First-principles data

Formula & Case & Functional & Remark & Result \\
\hline
Si2Cl6(a) → SiCl2SiCl3(a) + Cl(a) on CoSi2(110)-Co/Si & - & rev-vdW-DF2 & this method missed its lab check; DFT didn't follow the whole path & activation barrier relative to the adsorbed reactant 0.36 eV; TS energy vs. gas-phase reactant -0.22 eV \\
the reaction HCOOH* → COOH* + H* on Ir(211) precovered with 1.8 CH2CHCH2 per nm² & 1.09 nm² cell & optB88-vdW//rev-vdW-DF2 & the same calculation in rev-vdW-DF2 missed its lab check on clean surfaces' barriers & activation barrier relative to the adsorbed reactant 0.21 eV; activation energy of the reverse reaction from the separately adsorbed products 1.10 eV \\
reaction Mo((CH3)3CN)2(N(CH3)2)2* → Mo((CH3)3CN)2(CH3NCH2)(N(CH3)2)* + H* on Si-terminated tetragonal MoSi2(112) precovered with 4.8 CH3 per nm² & 1.65 nm² surface supercell & optB88-vdW//rev-vdW-DF2 & the same calculation in rev-vdW-DF2 missed its lab check on clean surfaces' barriers; the barrier may be too high, as the path starts above the reactants' lowest state; the surface itself rearranges; the layer rearranges into a higher form than its reference, and a lower one may exist & activation barrier relative to the adsorbed reactant 1.78 eV; TS energy vs. gas-phase reactant 0.92 eV \\
reaction chd* → cyclo[CH2CHCHCHCHCH]* + H* on Al/Ru-terminated RuAl(110) & chd: 1,3-cyclohexadiene & RPBE//rev-vdW-DF2 & - & activation barrier relative to the adsorbed reactant 0.29 eV; TS energy vs. gas-phase reactant -0.42 eV \\
reaction AlH3(N(CH3)3)* → AlH3* + N(CH3)3* on Rh(111) precovered with 9.9 F per nm² & 1.01 nm² surface supercell & RPBE//rev-vdW-DF2 & an adsorbed state may be short-lived; it may split as it lands & activation barrier relative to the adsorbed reactant 2.13 eV \\
reaction HMe-amd* → Me-amd* + H* on Al/Cu-terminated θ-CuAl2(101) & HMe-amd: N,N'-dimethylacetamidine, Me-amd: N,N'-dimethylacetamidinate & RPBE//rev-vdW-DF2 & - & activation barrier relative to the adsorbed reactant 1.01 eV; TS energy vs. gas-phase reactant 0.51 eV \\
the reaction Ta((CH3)3CN)(HN(CH3)2)(N(CH3)2)2(NH2)* → Ta((CH3)3CN)(N(CH3)2)2(NH2)* + HN(CH3)2* on N-terminated ε-TaN(10-11) & - & r²SCAN+rVV10//rev-vdW-DF2 & the same calculation in rev-vdW-DF2 missed its lab check; the barrier may be too low, as DFT didn't follow the whole path & activation barrier relative to the adsorbed reactant 0.02 eV \\
the reaction CH3C(CH)NC(CH2)NC(CH2)CH2* → CH3C(C)NC(CH2)NC(CH2)CH2* + H* on Al/Cu-terminated η2-CuAl(001) (axes b < c < a) & - & RPBE//rev-vdW-DF2 & - & activation barrier relative to the adsorbed reactant 1.76 eV \\
surface reaction (CH3)3CNH2* → (CH3)3CNH* + H* on the (110) face of molybdenum with 1.1 preadsorbed C6H5CH3 per nm² & 1.75 nm² surface supercell & r²SCAN+rVV10//rev-vdW-DF2 & the same calculation in rev-vdW-DF2 missed its lab check on clean surfaces' barriers & activation barrier relative to the adsorbed reactant 0.61 eV \\
the reaction Al(CH3)3* → Al(CH3)2* + CH3* on Al/Co-terminated CoAl(110) precovered with 6.6 Cl per nm² & 0.91 nm² cell & r²SCAN+rVV10//rev-vdW-DF2 & the same calculation in rev-vdW-DF2 missed its lab check on clean surfaces' barriers; the saddle has no imaginary mode on a rigid slab; the energy of spin polarization is rev-vdW-DF2's; the layer rearranges into a higher form than its reference, and a lower one may exist; the slab's lower magnetic state isn't used; DFT didn't follow the whole path & activation barrier relative to the adsorbed reactant 0.11 eV; activation energy of the reverse reaction from the separately adsorbed products 0.89 eV \\
reaction Ni(iPr-amd)2* → Ni(CH3CH(CH3)NC(CH3)NC(CH3)CH3)(iPr-amd)* + H* on Al-terminated Ni2Al3(10-11) & iPr-amd: N,N'-diisopropylacetamidinate & optB88-vdW//rev-vdW-DF2 & the same calculation in rev-vdW-DF2 missed its lab check; the barrier may be far too high, as the path may not begin at the reactant's lowest pose & activation barrier relative to the adsorbed reactant 1.53 eV; TS energy vs. gas-phase reactant -3.86 eV \\
SiH3Cl* → SiH3* + Cl* on Si-terminated C54-TiSi2(111) with 5.9 I/nm² preadsorbed & 1.36 nm² surface supercell & optB88-vdW//rev-vdW-DF2 & the same calculation in rev-vdW-DF2 missed its lab check on clean surfaces' barriers; the layer has a lower arrangement that the search missed; the surface itself rearranges; the path may rise further; only an estimate, as no saddle converged & activation barrier relative to the adsorbed reactant 0.74 eV; TS energy vs. gas-phase reactant 0.30 eV \\
reaction SiH3CH3* → CH3* + SiH3* on Co/Si-terminated CoSi(100) precovered with 3.4 CH2CHCH2 per nm² & 1.17 nm² surface supercell & rev-vdW-DF2 & this method missed its lab check on clean surfaces' barriers; the layer rearranges into a higher form than its reference, and a lower one may exist & activation barrier relative to the adsorbed reactant 1.11 eV; activation energy of the reverse reaction from the separately adsorbed products 0.83 eV; TS energy vs. gas-phase reactant 0.41 eV \\
splitting of surface-bound SiH3N(CH3)2 into adsorbed SiH2N(CH3)2 and one hydrogen adatom on the silicon-terminated (10-12) face of NbSi2 precovered with 16.3 fluorine atoms per square nanometer & 1.53 nm² surface supercell & rev-vdW-DF2 & this method missed its lab check on clean surfaces' barriers; the surface itself rearranges; it may split as it lands; the layer has a lower arrangement that the search missed; the layer rearranges into a higher form than its reference, and a lower one may exist; may include a further rebuilding of the surface & activation barrier relative to the adsorbed reactant 0.93 eV \\
the reaction Al(CH3CH(CH2)CH3)2(iPr-amd)* → Al(CH3CH(CH2)CH3)2* + iPr-amd* on Al-terminated NiAl(100) & iPr-amd: N,N'-diisopropylacetamidinate & rev-vdW-DF2 & this method missed its lab check & activation barrier relative to the adsorbed reactant 0.23 eV; TS energy vs. gas-phase reactant -1.83 eV \\
the reaction HCHO* → HCO* + H* on Ru(0001) precovered with 2.9 CH2CHCH2 per nm² & 1.02 nm² cell & r²SCAN+rVV10//rev-vdW-DF2 & the same calculation in rev-vdW-DF2 missed its lab check on clean surfaces' barriers & activation barrier relative to the adsorbed reactant 0.15 eV; ΔETS relative to the clean surface (gas-phase reference for both) -0.09 eV \\
reaction HfHCp(NH)* → HfH(Cp)* + NH* on Hf/N-terminated HfN(100) & - & optB88-vdW//rev-vdW-DF2 & the same calculation in rev-vdW-DF2 missed its lab check & activation barrier relative to the adsorbed reactant 2.27 eV \\
the reaction SiH3Cl* → SiH3* + Cl* on Si-terminated IrSi(011) (axes b < a < c) precovered with 8.9 Cl per nm² & 1.57 nm² cell & rev-vdW-DF2 & this method missed its lab check on clean surfaces' barriers; the layer rearranges into a higher form than its reference, and a lower one may exist & activation barrier relative to the adsorbed reactant 1.74 eV; activation energy of the reverse reaction from the separately adsorbed products 2.30 eV; TS energy vs. gas-phase reactant 1.48 eV \\
AlCl3* → AlCl2* + Cl* on the Al-terminated Al3Ti(110) surface with 8.6 CH3/nm² preadsorbed & 1.4 nm² surface supercell & r²SCAN+rVV10//rev-vdW-DF2 & the same calculation in rev-vdW-DF2 missed its lab check on clean surfaces' barriers; the surface itself rearranges; the layer rearranges into a lower form than its reference; an adsorbed state may be short-lived; the layer has a lower arrangement that the search missed; the barrier may be far too high, as the path may not begin at the reactant's lowest pose; counts from the reactant's rearranged layer; the top may be too high, as its layer is in a higher form than the reactant's; the layer is metastable; only an estimate, as no saddle converged & activation barrier relative to the adsorbed reactant 1.91 eV \\
reaction TiI4* → TiI3* + I* on Al-terminated γ-TiAl(110) precovered with 8.8 CH3 per nm² & 1.37 nm² surface supercell & r²SCAN+rVV10//rev-vdW-DF2 & the same calculation in rev-vdW-DF2 missed its lab check on clean surfaces' barriers; the surface itself rearranges; the energy of spin polarization is rev-vdW-DF2's; the layer rearranges into a lower form than its reference; the layer has a lower arrangement that the search missed; counts from the reactant's rearranged layer; the search may have missed a lower arrangement of the layer; may include a further rebuilding of the surface; the layer is metastable; the slab's lower magnetic state isn't used; DFT didn't follow the whole path & activation barrier relative to the adsorbed reactant 0.46 eV \\
reaction cyclo[C(CH3)(NCH3)N(CH3)Si]* → SiC(CH3)(NCH3)2* on Ni/Si-terminated NiSi(010) (axes b < a < c) & - & RPBE//rev-vdW-DF2 & a bond is so stretched that an adsorbate may be little more than its pieces; the barrier may be far too high, as the path may not begin at the reactant's lowest pose & activation barrier relative to the adsorbed reactant 0.74 eV \\
cyclo[CH(SiI3)CHCHCHCH](a) → Cp(a) + SiI3(a) step on a Mo5Si3(110) slab with Si termination & - & optB88-vdW//rev-vdW-DF2 & the same calculation in rev-vdW-DF2 missed its lab check; the barrier may be far too high, as the path may not begin at the reactant's lowest pose; DFT didn't follow the whole path & activation barrier relative to the adsorbed reactant 0.79 eV; TS energy vs. gas-phase reactant -1.11 eV \\
surface reaction WF6_ad → WF5_ad + F_ad on Si-terminated WSi2(112) (tetragonal phase) in the presence of 18.5 coadsorbed W per nm² & 1.24 nm² surface supercell & RPBE//rev-vdW-DF2 & an adsorbed state may be short-lived; it may split as it lands; the layer is metastable; only an estimate, as no saddle converged & activation barrier relative to the adsorbed reactant 0.00 eV \\
decomposition of CH2NH2* to CH2* + NH2* on D0₂₃-structured (I4/mmm) ZrAl3(110) with Al termination & - & optB88-vdW//rev-vdW-DF2 & the same calculation in rev-vdW-DF2 missed its lab check & activation barrier relative to the adsorbed reactant 1.52 eV \\
the reaction TaBr5* → TaBr4* + Br* on Si-terminated TaSi2(10-12) precovered with 3.9 N(CH3)2 per nm² & 1.53 nm² cell & optB88-vdW//rev-vdW-DF2 & the same calculation in rev-vdW-DF2 missed its lab check on clean surfaces' barriers; it may split as it lands; the surface itself rearranges & activation barrier relative to the adsorbed reactant 0.66 eV \\
elementary step AlH(CH3)2* → AlH(CH3)* + CH3* on Al3Sc(111) (Al/Sc termination) precovered with 8.6 Cl per nm² & 1.16 nm² surface supercell & rev-vdW-DF2 & this method missed its lab check on clean surfaces' barriers & activation barrier relative to the adsorbed reactant 1.16 eV \\
the reaction Pt(CH3)3(Cp)* → Pt(CH3)2(Cp)* + CH3* on Si-terminated PtSi(011) (axes b < a < c) precovered with 17.7 Pt per nm² & 1.58 nm² cell & r²SCAN+rVV10//rev-vdW-DF2 & the same calculation in rev-vdW-DF2 missed its lab check on clean surfaces' barriers; an adsorbed state may be short-lived; the barrier may be far too high, as the path may not begin at the reactant's lowest pose & activation barrier relative to the adsorbed reactant 0.97 eV \\